{"compound": "Li2CaTiO4", "space_group": "Pnma", "method": "DFT (r2SCAN)", "formation energy [eV/atom]": -2.93}
{"compound": "CeIrPN", "space_group": "P4/nmm", "method": "DFT (r2SCAN)", "phonon-limited resistivity at 300 K [μΩ cm]": 48.9}
{"compound": "hafnium disulfide", "space_group": "R-3m", "system": "temperature: 600, doping: 21", "method": "a constant relaxation time in r2SCAN with spin-orbit coupling", "Seebeck coefficient with 10²¹ electrons per cm³ at 600 K from the bands alone [μV/K]": -91, "Seebeck coefficient with 10²¹ holes per cm³ at 600 K from the bands alone [μV/K]": 107}
{"compound": "LiBa2AgAs2", "space_group": "P-6m2", "method": "hybrid DFT (HSE06)", "calculated least direct gap [eV]": 1.15}
{"compound": "ScCuBeP2", "space_group": "P3m1", "method": "DFT (r2SCAN)", "lowest plasma frequency of any direction [eV]": 0.90, "highest plasma frequency of any direction [eV]": 0.91, "root-mean-square Fermi velocity [10⁵ m/s]": 2.95, "resistivity times mean free path [10⁻¹⁶ Ω m²]": 185.1, "resistivity times mean free path, along the best axis [10⁻¹⁶ Ω m²]": 180.6, "resistivity times mean free path, along the worst axis [10⁻¹⁶ Ω m²]": 187.4}
{"compound": "Li3Pt2BC", "space_group": "P-6m2", "method": "r2SCAN+rVV10", "spin polarisation of the current, negative for the minority spin [%]": 0.0, "root-mean-square Fermi velocity [10⁵ m/s]": 9.04, "lowest plasma frequency of any direction [eV]": 1.20, "resistivity times mean free path [10⁻¹⁶ Ω m²]": 12.9, "resistivity times mean free path, along the best axis [10⁻¹⁶ Ω m²]": 8.8, "resistivity times mean free path, along the worst axis [10⁻¹⁶ Ω m²]": 199.3}
{"compound": "LiSi8", "space_group": "P-6m2", "method": "DFT (r2SCAN)", "density [g/cm³]": 2.31, "energy above competing phases [meV/atom]": 113, "cohesive energy [eV/atom]": 4.26, "states at Fermi level [per eV per atom]": 0.26}
{"compound": "Sr2OBr2", "space_group": "Ibam", "system": "carriers: electrons", "method": "a thermal average over PBEsol's bands (fitted to HSE06's)", "electrons' conductivity mass on HSE06's bands [mₑ]": 0.359}
{"compound": "BaPt2O4", "space_group": "P-1", "method": "DFT (r2SCAN)", "largest atomic moment [μB]": 0.22, "magnetisation [T]": 0.00, "size of the spin polarisation at Fermi level [%]": 0.0, "lead of parallel spins over the best other order [meV per magnetic atom]": -5.8}
{"compound": "bismuth tantalate", "space_group": "C2/c", "method": "DFT (PBEsol)", "density [g/cm³]": 9.63, "lab value": "BiTaO4 (phase not stated): density = 9.149 g/cm³ (from XRD lattice parameters)"}
{"compound": "GaPSeS3", "space_group": "P21/c", "method": "r2SCAN+rVV10", "formation energy [eV/atom]": -0.46}
{"compound": "Pr2ScIrO6", "space_group": "P21/c", "method": "DFT (r2SCAN)", "electronic permittivity": 5.43, "lowest optical vibration [cm⁻¹]": 79, "highest vibration at Γ, with the longitudinal shift [cm⁻¹]": 687, "largest principal refractive index": 2.36, "largest principal Born charge of Sc [e]": 4.79}